crystal	space group	system	method	remark	result
SnGeSi2O8	Imm2, orthorhombic	+2% biaxial strain parallel to (010), zero out-of-plane strain	PBEsol	doubtful	reciprocal of the direction-averaged inverse hole effective mass 1.401 mₑ
Al3InN4	Amm2, orthorhombic	Ima2 ordering	PBE	-	formation enthalpy -0.94 eV/atom